DFT results

compound & case & theory & remark & log10 of the net rate per site in s⁻¹, ignoring competing reactions (150 °C) & log10 of the net rate per site in s⁻¹, ignoring competing reactions (250 °C) & log10 of the net rate per site in s⁻¹, ignoring competing reactions (350 °C) \\
\hline
amorphous SiO$_2$ film surface with an areal OH density of 4.1/nm² & reaction [C6H4N3]* + Ru(EtCp)2 → EtCp* + [C6H4N3]Ru(EtCp) (Ru(EtCp)2 = bis(ethylcyclopentadienyl)ruthenium) at a full inhibitor layer of benzotriazole (bound by benzotriazole + OH* → C6H4N3* + H2O; 2.1 per nm²), 1.45 nm² cell, gas at 10 Pa & transition-state theory on r2SCAN+rVV10 & not checked against measurements; a higher saddle may lie on the way; from a constrained structure, not a true saddle; one patch of a glass that a learned potential made; the slab has a lower form; with estimated vibrations & -45.3 & -37.3 & -31.8 \\
amorphous Al2O3 with 7.2 OH per nm² & reaction O-H* + HfCl4 → O-HfCl3* + HCl at a full inhibitor layer of butylphosphonic acid (bound by BuPO3H2 + OH* → PC4H10O3* + H2O; 5.4 per nm²), 1.11 nm² cell, gas at 10 Pa & transition-state theory on rev-vdW-DF2//r2SCAN+rVV10 & not checked against measurements; from a constrained structure, not a true saddle; one patch of a glass that a learned potential made; the final products' energy is unknown; the reference layer relaxed to a lower form; the slab has a lower form; with estimated vibrations & -76.9 & -62.2 & -52.2 \\
amorphous TiO$_2$ film surface with an areal OH density of 4.1/nm² & reaction O-H* + Ru(EtCp)2 → O-Ru(EtCp)* + EtCpH (Ru(EtCp)2 = bis(ethylcyclopentadienyl)ruthenium) at a full inhibitor layer of ethanol (bound by EtOH + OH* → C2H5O* + H2O; 4.1 per nm²), less one molecule per cell,, 1.46 nm² cell, gas at 10 Pa & transition-state theory on rev-vdW-DF2//r2SCAN+rVV10 & not checked against measurements; an unconfirmed saddle; one patch of a glass that a learned potential made; the separated products may be too high; with estimated vibrations & -22.1 & -17.4 & -14.6 \\
clean tungsten (110) surface & reaction [C2H6N]* + Hf(OtBu)4 → OtBu* + [C2H6N]Hf(OtBu)3 (Hf(OtBu)4 = tetrakis(tert-butoxo)hafnium) at a full inhibitor layer of bis(dimethylamino)dimethylsilane (bound by SiMe2(NMe2)2 → SiC4H12N* + C2H6N*; 1.3 per nm²), 1.48 nm² cell, gas at 10 Pa & transition-state theory on r2SCAN+rVV10 & not checked against measurements; from a constrained structure, not a true saddle; the final products' energy is unknown; with estimated vibrations & -47.8 & -40.1 & -34.8 \\